1. BaSeO4 (Pnma): G0W0 from r²SCAN, before the exciton theoretical band gap by G0W0, before the exciton 7.50 eV
2. AgZn2O(BO3) (P21/c), neutral O vacancy, O-rich: HSE06 defect formation energy 4.18 eV
3. trigonal Nb3TeBr3Cl4 (No. 156): G0W0 from r²SCAN (with r²SCAN's spin-orbit coupling added) theoretical least direct gap by G0W0 with spin-orbit coupling 1.66 eV, theoretical excess of the least direct gap over the band gap by G0W0 with spin-orbit coupling 0.00 eV
4. AgCO2 (P21/c): r2SCAN density 5.18 g/cm³, energy above competing phases 184 meV/atom, cohesive energy 4.86 eV/atom